Computed values

With ωB97X-D3(BJ), we obtain for the product complex of the gas-phase ligand exchange SiF4 + Al(N(CH3)2)3 → SiF3N(CH3)2 + Al(N(CH3)2)2F (singlet) an entropy at 298 K and 1 bar relative to the separated reactants of -186.6 J/(mol K), a Si-N distance (additional bond between the two reactants) of 1.99 Å, a Si-N Mayer bond order (additional bond between the two reactants) of 0.72 and a total Hirshfeld charge on the first reactant's atoms of -0.41 e.

Calculations on the product adduct of the vapor-phase abstraction step MoCl4 + GeH3 → MoCl3 + GeH3Cl (quartet) with ωB97X-D3(BJ) yield an entropy at 298 K and 1 bar relative to the separated reactants of -132.1 J/(mol K), a total Hirshfeld charge on the first reactant's atoms of -0.26 e and a net spin population on the first reactant's atoms of 2.98.

With ωB97X-D3(BJ), we obtain for the pre-reactive complex for gas-phase ligand exchange between Ta(CH3O)5 and Zn(C2H5)2 to form Ta(C2H5)(CH3O)4 and Zn(C2H5)(CH3O) (singlet) an entropy at 298 K and 1 bar relative to the separated reactants of -192.4 J/(mol K) and a total Hirshfeld charge on the first reactant's atoms of 0.18 e.

Calculations on the Ta(CH3)3Cl2···CH3CH2OH precursor complex on the gas-phase protolysis pathway to Ta(CH3CH2O)(CH3)3Cl + HCl (singlet) with ωB97X-D3(BJ) yield an entropy at 298 K and 1 bar relative to the separated reactants of -165.2 J/(mol K) and a total Hirshfeld charge on the first reactant's atoms of -0.19 e.

With ωB97X-D3(BJ), we obtain for the entrance-channel complex of gas-phase protonolysis, Ta(N(CH3)2)5 + HCOOH → Ta(N(CH3)2)4(HCOO) + HN(CH3)2 (singlet) an entropy at 298 K and 1 bar relative to the separated reactants of -172.2 J/(mol K) and a total Hirshfeld charge on the first reactant's atoms of 0.11 e.

With ωB97X-D3(BJ), we obtain for the reactant complex of the gas-phase ligand exchange Sc(N(CH3)2)3 + SiH2Cl2 → Sc(N(CH3)2)2Cl + SiH2ClN(CH3)2 (singlet) an entropy at 298 K and 1 bar relative to the separated reactants of -187.9 J/(mol K), a Sc-Si distance (additional bond between the two reactants) of 2.96 Å, a Sc-Si Mayer bond order (additional bond between the two reactants) of 0.20, a Sc-H distance (additional bond between the two reactants) of 1.99 Å, a Sc-H Mayer bond order (additional bond between the two reactants) of 0.42 and a total Hirshfeld charge on the first reactant's atoms of 0.24 e.

With ωB97X-D3(BJ), we obtain for an intermediate of the gas-phase ligand exchange Ir(acac)(cod) + AlI3 → Ir(cod)I + Al(acac)I2 (singlet, with both the old and the new bonds; acac: acetylacetonate, cod: 1,5-cyclooctadiene) an entropy at 298 K and 1 bar relative to the separated reactants of -184.4 J/(mol K) and a total Hirshfeld charge on the first reactant's atoms of 0.11 e.

Calculations on the reactant complex of the gas-phase ligand exchange BH(CH3)2 + BH3 → BH2CH3 + BH2CH3 (singlet) with ωB97X-D3(BJ) yield an entropy at 298 K and 1 bar relative to the separated reactants of -168.5 J/(mol K), a B-B distance (additional bond between the two reactants) of 1.78 Å, a B-B Mayer bond order (additional bond between the two reactants) of 0.34, a H-B distance (additional bond between the two reactants) of 1.29 Å, a H-B Mayer bond order (additional bond between the two reactants) of 0.52 and a total Hirshfeld charge on the first reactant's atoms of 0.06 e.